We ran r²SCAN+rVV10 on the fluorinated (0001) surface of wurtzite ZnO (initial bridging F coverage 5.6 nm⁻²) at an adsorbed HF coverage of 7.4 nm⁻² (1.08 nm² surface cell) (remark: a rebuilt layer, which a real surface needn't reach; from a provisional projection; the polar slab has an unscreened field) and found that its average ICOHP of the intact O–Zn back bonds before surface modification (lifted surface O bonded to 2 added H) is -2.04 eV and its mean ICOHP of unbroken O–Zn backbonds after surface modification (lifted surface O bound to 2 added H) is -1.09 eV.